First-principles data

ωB97M-V without VV10//ωB97X-D3(BJ) gives gaseous AsHBr2 (name: dibromoarsine) (remark: not checked against measurements) a static isotropic electronic polarizability α_iso of 11.5 Å³.
ωB97M-V without VV10//ωB97X-D3(BJ) predicts that gaseous Ge(OAc)2 (name: bis(acetato)germanium) (remark: not checked against measurements) has a static isotropic electronic polarizability α_iso of 13.5 Å³.
ωB97M-V without VV10//ωB97X-D3(BJ) predicts that gaseous TeI2 (name: tellurium diiodide) (remark: not checked against measurements) has a static isotropic electronic polarizability α_iso of 16.8 Å³.
ωB97M-V without VV10//ωB97X-D3(BJ) predicts that gaseous Ge(dmamp)2 (name: bis(1-dimethylamino-2-methyl-2-propoxo)germanium) (remark: not checked against measurements) has a static isotropic electronic polarizability α_iso of 30.6 Å³.
ωB97M-V without VV10//ωB97X-D3(BJ) predicts that gaseous SnF4(OH2) (name: aquatetrafluorotin) (remark: not checked against measurements) has a static isotropic electronic polarizability α_iso of 6.23 Å³.
ωB97M-V without VV10//ωB97X-D3(BJ) gives gaseous SiH2(SMe2) (name: (dimethyl sulfide)dihydridosilicon) (remark: not checked against measurements) a static isotropic electronic polarizability α_iso of 13.2 Å³.
ωB97M-V without VV10//ωB97X-D3(BJ) predicts that gaseous Mo(CO)3 (name: tricarbonylmolybdenum) (remark: not checked against measurements) has a static isotropic electronic polarizability α_iso of 12.7 Å³.
ωB97M-V without VV10//ωB97X-D3(BJ) predicts that gaseous P(SH)3 (name: tris(sulfanyl)phosphine) (remark: not checked against measurements) has a static isotropic electronic polarizability α_iso of 13.9 Å³.
ωB97M-V without VV10//ωB97X-D3(BJ) gives gaseous AlCl2 (name: aluminium dichloride) (remark: not checked against measurements) a static isotropic electronic polarizability α_iso of 8.96 Å³.
ωB97M-V without VV10//ωB97X-D3(BJ) gives gaseous Mo(CO)(PH3) (name: carbonyl(phosphine)molybdenum) (remark: not checked against measurements; a ground state's spin is unsure) a static isotropic electronic polarizability α_iso of 15.1 Å³.
ωB97M-V without VV10//ωB97X-D3(BJ) predicts that gaseous SiFClBrI (name: bromochlorofluoroiodosilane) (remark: not checked against measurements) has a static isotropic electronic polarizability α_iso of 13.6 Å³.
ωB97M-V without VV10//ωB97X-D3(BJ) gives gaseous SeH(SMe) (name: hydrido(methanethiolato)selenium) (remark: not checked against measurements) a static isotropic electronic polarizability α_iso of 9.63 Å³.
ωB97M-V without VV10//ωB97X-D3(BJ) gives gaseous Ni(EtCp) (name: (ethylcyclopentadienyl)nickel) (remark: not checked against measurements) a static isotropic electronic polarizability α_iso of 15.3 Å³.
ωB97M-V without VV10//ωB97X-D3(BJ) gives gaseous InMe2(OSiMe3) (name: dimethyl(trimethylsiloxo)indium) (remark: not checked against measurements) a static isotropic electronic polarizability α_iso of 18.9 Å³.
ωB97M-V without VV10//ωB97X-D3(BJ) predicts that gaseous SnMe(OH)2 (name: dihydroxo(methyl)tin) (remark: not checked against measurements) has a static isotropic electronic polarizability α_iso of 9.82 Å³.
ωB97M-V without VV10//ωB97X-D3(BJ) gives gaseous AlO(OH) (name: hydroxooxoaluminium) (remark: not checked against measurements) a static isotropic electronic polarizability α_iso of 5.16 Å³.